| Formula | Space group | Theory | Result |
|---|---|---|---|
| orthorhombic GdRu2Si | Cmcm | DFT (r2SCAN) | bulk elastic modulus 158 GPa |
| A15 W3Si | Pm-3n | DFT (PBE) | shear elastic modulus 138 GPa; elastic modulus (E) 354 GPa |
| orthorhombic LiNbN2 | Pmma | DFT (r2SCAN) | density ρ 4.57 g/cm^3 |
| triclinic C3H2N2Cl12 | P1 | r2SCAN+D4 | calculated minimum direct band gap 3.34 eV |